Calculated properties

| crystal | space group | case | theory | remark | result |
|---|---|---|---|---|---|
| T-phase (P42/nmc) Hf0.5Zr0.5O2 (101) film with 2 layers of metal ions and vacuum on both sides | - | indexed on a 3.6 × 3.6 × 5.2 Å cell, Hf and Zr in alternate planes, with 4 × (O replaced by 2 F) on each face per 45 Å² cell | r²SCAN+rVV10 | not checked against measurements; the film left that phase as it relaxed, and what it became depends on the search | surface excess stress per side of the slab, parallel to the 7.16 Å cell axis (negative if compressive) 0.53 N/m; excess stress per surface transverse to the 7.16 Å cell edge (positive values tensile) -0.64 N/m; abs. excess shear stress (per face, along the 7.16 Å cell axis) 0.78 N/m |
| ZrSi2 | Cmcm, no. 63 | vacancy-mediated Cu diffusion, on Zr's site, paired with a vacancy of Zr, axes c < a < b | optB86b-vdW on r²SCAN geometries | not checked against measurements | binding energy of the solute–vacancy pair (positive values mean binding) -0.08 eV |
| bare Si(111), with adatoms and rest atoms (2×2) | - | surface Si atom (bonded to 3 Si, and to Cl of the adsorbate; 1.3 Å below the adsorbate-free surface's top heavy atom) beside reacted AlMe2Cl (split into CH3AlCl (on Si) and CH3 (on Si)), coverage 0.65 per nm² | PBEsol ΔSCF on r²SCAN+rVV10 geometries | its lab check passed, but had no case like this; the real surface's full reconstruction is left out; other products may be lower | Si 2p3/2 BE (vs. E_vac of the adsorbate-free surface, one-point calibration to experiment) 105.18 eV; binding energy offset of the silicon 2p3/2 photoemission peak from the substrate's own peak 0.95 eV |
| amorphous indium gallium zinc oxide with an atomic ratio of In:Ga:Zn = 3:1:1 | - | O atom (bonded to 2 In and 2 Ga at 1.89 to 2.31 Å), defect-free, quenched sample 8 | LAK on r²SCAN geometries | such values missed their lab check; a learned potential made the glass | ¹⁷O C_Q 1.70 MHz |